Computed values

- Ag1 In2 K1 Se2 [P-3m1]: SevenNet-0 (machine-learned potential) atomic volume 27.3 Å3/atom